DFT results

r2SCAN predicts that NaLi$_2$O$_9$ (#44) has a mean distance from Na to its 6 nearest neighbours of 2.377 Å.

r2SCAN predicts that Na$_2$ZrSe$_3$ (#12) has a mean distance from Na to its 6 nearest neighbours of 2.982 Å.

r2SCAN gives CsNa$_5$H$_4$F$_2$ (#65) a mean distance from Na to its 6 nearest neighbours of 2.577 Å.

PBEsol gives NaLi2N9 (C2/m) a mean distance from Na to its 6 nearest neighbours of 2.453 Å and a mean distance from Li to its 6 nearest neighbours of 2.259 Å.

PBEsol predicts that Na$_2$LiI$_3$Br$_6$ (#12) has a mean distance from Na to its 6 nearest neighbours of 2.978 Å and a mean distance from Li to its 6 nearest neighbours of 2.735 Å.